Computed values

crystal	space group	system	method	remark	result
InAl₂BAs₄	R3m, No. 160	As_Al× center (site 2 of 2), 32-atom cell	HISS	doubtful	total magnetization of the cell 0.500 Bohr magnetons; largest on-site spin moment 0.041 Bohr magnetons
ordered Sn₁.₅Si₁.₅N₄	Imm2, No. 44	-	DFT (r2SCAN)	-	CBM effective mass 0.26 m_0
D03 Fe₃Ga	-	Sc_Fe center (next to 8 Fe), 1 in 24	r2SCAN+rVV10	doubtful: it includes the strain energy of another functional's geometry	ΔE_sub 0.52 eV
TiRh₅	Cmmm, No. 65	-	BLYP	-	electronic density of states near the Fermi level (within about 0.2 eV) 1.091 states/eV per atom
AgGe₂As₃	Cc, No. 9	(010) surface, 18.3 Å film	r2SCAN-L	doubtful: it includes the strain energy of another functional's geometry	E_surf 0.55 J/m^2
scheelite-type BaMoO₄	I4₁/a, No. 88	Zr_Mo center, 1 in 4	DFT (PBEsol)	-	total magnetization of the cell 2 Bohr magnetons; largest on-site spin moment 0.377 Bohr magnetons
Mg₉InSn₂	P4/mmm, No. 123	Hᵢ× center, 24-atom cell	DFT (PBEsol)	doubtful	electronic density of states near the Fermi level (within about 0.4 eV) 0.349 states/eV per atom
Ba6SbAsCl2Br4	I4/mmm	-	DFT (r2SCAN)	-	formation energy from the elements -2.24 eV/atom